First-principles data

## L12 PtCo3
SevenNet-l3i5 (machine-learned potential) results
cell volume per atom: 12 Å³ per atom